DFT results

a zinc diarsenide(001) slab (P43212) (4.8-Å-thick slab) was studied in PBEsol+U, where its E_vac − E_CBM equals 3.59 eV.
Within r2SCAN, a RbNa2TaSe4(100) slab (I-42m) (11.3-Å-thick slab) is found to have an E_vac − E_CBM of 3.75 eV.
The (010) surface of Li2ZnGeO4 (Pmn21) (11.0 Å film) was studied in r2SCAN+rVV10, where its E_vac − E_CBM equals 2.48 eV.
a MgZn3S3Se(11-20) slab (P3m1) (5.8-Å-thick slab) was studied in MS1, where its E_vac − E_CBM equals 3.09 eV.
a K2BaCd2Te4(010) slab (C2/m) (4.6-Å-thick slab) was studied in HSE06, where its E_vac − E_CBM equals 2.38 eV.
Within HSE06, a SrLaAgSe3(100) slab (P21/m) (15.3-Å-thick slab) is found to have an E_vac − E_CBM of 3.60 eV.
a RbPtO6I(11-20) slab (P312) (7.8-Å-thick slab) was studied in PBEsol, where its E_vac − E_CBM equals 5.72 eV.
A nanosheet of NbMo2Se6 was studied in r2SCAN, where its E_vac − E_CBM equals 5.38 eV.
an InSnI3(001) slab (C2/m) (11.6-Å-thick slab) was studied in LDA, where its E_vac − E_CBM equals 4.05 eV.
a Rb2CuCl2Br2(001) slab (Cmce) (7.1-Å-thick slab) was studied in PBEsol, where its E_vac − E_CBM equals 5.43 eV.
Within HSE06, an Al5P3Sb2(100) slab (Imm2) (8.1-Å-thick slab) is found to have an E_vac − E_CBM of 4.04 eV.
The (100) surface of CaGeO3 perovskite (Pnma) (10.6 Å film) was studied in vdW-DF3-opt2, where its E_vac − E_CBM equals 4.78 eV.